Computed values

Compound	Space group	Method	Result
Pt2 S6 Sn1	#12	r²SCAN+rVV10	root-mean-square displacement of platinum atoms along a at 298 K 0.085 Å; RMS atomic displacement (Pt, b axis, 298 K) 0.059 Å; u_rms of Pt along c at 298 K 0.073 Å; root-mean-square displacement of tin atoms along a at 298 K 0.117 Å; RMS atomic displacement (Sn, b axis, 298 K) 0.071 Å; u_rms of Sn along c at 298 K 0.088 Å
Na2C3O2	C2/c	r2SCAN meta-GGA	root-mean-square displacement of oxygen atoms along a at 298 K 0.137 Å; RMS atomic displacement (O, b axis, 298 K) 0.122 Å; u_rms of O along c at 298 K 0.151 Å
Ba1 K1 Mn1 O4	#62	r²SCAN+U	root-mean-square displacement of potassium atoms along a at 298 K 0.138 Å; RMS atomic displacement (K, b axis, 298 K) 0.132 Å; u_rms of K along c at 298 K 0.149 Å; root-mean-square displacement of barium atoms along a at 298 K 0.087 Å; RMS atomic displacement (Ba, b axis, 298 K) 0.118 Å; u_rms of Ba along c at 298 K 0.093 Å
Bi1 O3 Y1	#148	r2SCAN meta-GGA	u_rms of Y along c at 298 K 0.086 Å; u_rms,⊥c(Y, 298 K) 0.071 Å; u_rms of Bi along c at 298 K 0.087 Å; u_rms,⊥c(Bi, 298 K) 0.086 Å; u_rms of O along c at 298 K 0.102 Å; u_rms,⊥c(O, 298 K) 0.097 Å
P2 Se6 Tb1 Tl1	#4	r²SCAN+rVV10	root-mean-square displacement of thallium atoms along a at 298 K 0.169 Å; RMS atomic displacement (Tl, b axis, 298 K) 0.165 Å; u_rms of Tl along c at 298 K 0.160 Å; root-mean-square displacement of terbium atoms along a at 298 K 0.107 Å; RMS atomic displacement (Tb, b axis, 298 K) 0.101 Å; u_rms of Tb along c at 298 K 0.113 Å
Ho1 Li1 O2	#14	r2SCAN meta-GGA	root-mean-square displacement of oxygen atoms along a at 298 K 0.081 Å; RMS atomic displacement (O, b axis, 298 K) 0.078 Å; u_rms of O along c at 298 K 0.087 Å
Be1 Cr1 Nd3 S7	#173	r2SCAN meta-GGA	u_rms of Nd along c at 298 K 0.095 Å; u_rms,⊥c(Nd, 298 K) 0.087 Å; u_rms of Be along c at 298 K 0.090 Å; u_rms,⊥c(Be, 298 K) 0.103 Å; u_rms of Cr along c at 298 K 0.077 Å; u_rms,⊥c(Cr, 298 K) 0.077 Å
O5 Ti2 V1	#15	r²SCAN+U	root-mean-square displacement of oxygen atoms along a at 298 K 0.075 Å; RMS atomic displacement (O, b axis, 298 K) 0.071 Å; u_rms of O along c at 298 K 0.075 Å